Computed values

PBEsol run on amorphous SiO2 with 4.1 OH per nm², band of the torsion of OH bonded to Si (2 modes per cell) at the reacting site before the step O-H* + O-MoCl4* → (O)2MoCl3* + HCl (earlier: MoCl5 binds at O-H and loses Cl as HCl), 1.5 nm² cell (remark: not checked against measurements; one small patch, and a learned potential made the glass) finished: infrared intensity I⊥ (per cell, field perpendicular to the surface plane) = 20 km/mol
PBEsol run on H-covered Si(110), band of the Si-H stretch of SiH bonded to Ge and two Si (one mode per cell) at the reacting site after the step H* + H* → H2(g) (at two bonded surface atoms (Ge-H and Ge-H)), 1.3 nm² cell (remark: not checked against measurements; the product may have lower forms) finished: infrared intensity I⊥ (per cell, field perpendicular to the surface plane) = 8.5 km/mol
r2SCAN+rVV10 run on β-Si3N4(0001) with NH2 and NH coverages of 6.0 and 6.0 nm⁻², band of the symmetric N-H stretch of NH2 bonded to Si (one mode per cell) at the reacting site before the step N-MoF5* + NH3 → N-MoF4(NH2)* + HF (earlier: MoF6 binds at N-H and loses F as HF; one surface proton had also moved), 1.5 nm² supercell (remark: not checked against measurements) finished: infrared intensity I⊥ (per cell, field perpendicular to the surface plane) = 5.5 km/mol
PBEsol run on AlN(0001) with a full mixed monolayer on the first-layer Al atoms (75% OH, 25% H2O), band of the O-H stretch of hydrogen-bonded OH2 bonded to Al (the 3rd highest in wavenumber of 6 such; one mode per cell), 1.0 nm² supercell (remark: not checked against measurements; the slab has an unscreened polarization field) finished: infrared intensity I⊥ (per cell, field perpendicular to the surface plane) = 3.4 km/mol
PBEsol run on hydroxylated m-HfO2(-111) (2.3 terminal OH and 2.3 μ-OH per nm²), band of the O-C stretch of C bonded to Mo and O (the higher in wavenumber of 2 such; one mode per cell) at the reacting site after the step Mo(CO)6 → Mo(CO)5* + CO, 1.3 nm² supercell (remark: not checked against measurements; the product may have lower forms) finished: infrared intensity I⊥ (per cell, field perpendicular to the surface plane) = 500 km/mol